Calculated properties

* indium metaphosphate in Cc: r²SCAN mean phonon frequency (In) 173 cm-1, mean phonon frequency (P) 648 cm-1, mean phonon frequency (O) 531 cm-1
* PrNbO4 in C2/c: r²SCAN mean phonon frequency (Pr) 144 cm-1, mean phonon frequency (Nb) 263 cm-1, mean phonon frequency (O) 424 cm-1
* W3Mo in Immm: r²SCAN mean phonon frequency (W) 158 cm-1, mean phonon frequency (Mo) 219 cm-1
* Y2TiVO6 in P21/c: r2SCAN+U mean phonon frequency (Y) 174 cm-1, mean phonon frequency (Ti) 321 cm-1, mean phonon frequency (V) 280 cm-1, mean phonon frequency (O) 418 cm-1
* ZrTiS4 in C2/m: r2SCAN+rVV10 mean phonon frequency (Zr) 152 cm-1, mean phonon frequency (Ti) 184 cm-1, mean phonon frequency (S) 251 cm-1
* FeGeOS in Pca21: r²SCAN mean phonon frequency (Fe) 159 cm-1, mean phonon frequency (Ge) 162 cm-1, mean phonon frequency (O) 368 cm-1, mean phonon frequency (S) 233 cm-1
* samarium borate in P-1: r²SCAN mean phonon frequency (Sm) 143 cm-1, mean phonon frequency (B) 900 cm-1, mean phonon frequency (O) 483 cm-1
* In4SnSe8 in R3m: r2SCAN+rVV10 mean phonon frequency (In) 113 cm-1, mean phonon frequency (Sn) 124 cm-1, mean phonon frequency (Se) 140 cm-1
* AgCd2AlTe4 in I-42m: r2SCAN+rVV10 mean phonon frequency (Ag) 76 cm-1, mean phonon frequency (Cd) 95 cm-1, mean phonon frequency (Al) 280 cm-1, mean phonon frequency (Te) 109 cm-1
* CaAu2O4 in I41/a: r²SCAN mean phonon frequency (Ca) 191 cm-1, mean phonon frequency (Au) 161 cm-1, mean phonon frequency (O) 462 cm-1
* Pt2Al in Pnma: r²SCAN mean phonon frequency (Pt) 109 cm-1, mean phonon frequency (Al) 279 cm-1
* ZrPO4 in Cm: r²SCAN mean phonon frequency (Zr) 229 cm-1, mean phonon frequency (P) 570 cm-1, mean phonon frequency (O) 484 cm-1
* PdAsS in P213: r²SCAN mean phonon frequency (Pd) 143 cm-1, mean phonon frequency (As) 182 cm-1, mean phonon frequency (S) 251 cm-1
* BaSO4 in Pnma: r²SCAN mean phonon frequency (Ba) 93 cm-1, mean phonon frequency (S) 680 cm-1, mean phonon frequency (O) 492 cm-1
* MgFe2O5 in Cmcm: r2SCAN+U mean phonon frequency (Mg) 323 cm-1, mean phonon frequency (Fe) 286 cm-1, mean phonon frequency (O) 417 cm-1
* CuAlCr4Se8 in F-43m: r²SCAN mean phonon frequency (Cu) 125 cm-1, mean phonon frequency (Al) 296 cm-1, mean phonon frequency (Cr) 226 cm-1, mean phonon frequency (Se) 162 cm-1
* Ga8As7N in F-43m: r²SCAN mean phonon frequency 196 cm-1, Debye temperature of the mean phonon frequency 376 K, widest phonon gap 105 cm-1, zero point energy 36.4 meV/atom, isochoric specific heat at 298 K 0.333 J/(g K)
* BiCrO3 in C2/c: r2SCAN+U mean phonon frequency (Bi) 101 cm-1, mean phonon frequency (Cr) 312 cm-1, mean phonon frequency (O) 408 cm-1
* CuAlHfS4 in Imma: r²SCAN mean phonon frequency (Cu) 121 cm-1, mean phonon frequency (Al) 252 cm-1, mean phonon frequency (Hf) 105 cm-1, mean phonon frequency (S) 268 cm-1
* Sc2O2Se in P63/mmc: r²SCAN mean phonon frequency (Sc) 260 cm-1, mean phonon frequency (O) 421 cm-1, mean phonon frequency (Se) 163 cm-1
* SrMn2P2 in I4/mmm: r²SCAN mean phonon frequency (Sr) 91 cm-1, mean phonon frequency (Mn) 187 cm-1, mean phonon frequency (P) 250 cm-1
* TiFe6Ge6 in P6/mmm: r²SCAN mean phonon frequency (Ti) 184 cm-1, mean phonon frequency (Fe) 227 cm-1, mean phonon frequency (Ge) 169 cm-1
* Li(O2)4 in P2/m: r2SCAN+rVV10 mean phonon frequency (Li) 299 cm-1, mean phonon frequency (O) 379 cm-1
* Bi3In5S12 in C2/m: r²SCAN mean phonon frequency (Bi) 71 cm-1, mean phonon frequency (In) 113 cm-1, mean phonon frequency (S) 225 cm-1
* MgPdTeO6 in P-31c: r²SCAN mean phonon frequency (Mg) 258 cm-1, mean phonon frequency (Pd) 281 cm-1, mean phonon frequency (Te) 252 cm-1, mean phonon frequency (O) 489 cm-1
* Cd2Sn2Sb3As in C2: r2SCAN+rVV10 mean phonon frequency 121 cm-1, Debye temperature of the mean phonon frequency 231 K, widest phonon gap 10 cm-1, zero point energy 22.4 meV/atom, isochoric specific heat at 298 K 0.213 J/(g K)
* Sm2O3 in Ia-3: r²SCAN mean phonon frequency (Sm) 147 cm-1, mean phonon frequency (O) 387 cm-1
* RbMo(SO4)2 in P-3: r2SCAN+U mean phonon frequency (Rb) 71 cm-1, mean phonon frequency (Mo) 221 cm-1, mean phonon frequency (S) 689 cm-1, mean phonon frequency (O) 511 cm-1
* Cs2CaEuBi2 in P-4m2: r2SCAN+rVV10 mean phonon frequency (Cs) 45 cm-1, mean phonon frequency (Ca) 148 cm-1, mean phonon frequency (Eu) 82 cm-1, mean phonon frequency (Bi) 62 cm-1
* potassium 5-azidotetrazolate in P21/c: r²SCAN mean phonon frequency (K) 109 cm-1, mean phonon frequency (C) 940 cm-1, mean phonon frequency (N) 676 cm-1
* HfGeSe in P4/nmm: r²SCAN mean phonon frequency 158 cm-1, Debye temperature of the mean phonon frequency 304 K, widest phonon gap 0 cm-1, zero point energy 29.4 meV/atom, isochoric specific heat at 298 K 0.215 J/(g K)
* CuNbO3 in P21/c: r²SCAN mean phonon frequency (Cu) 123 cm-1, mean phonon frequency (Nb) 225 cm-1, mean phonon frequency (O) 412 cm-1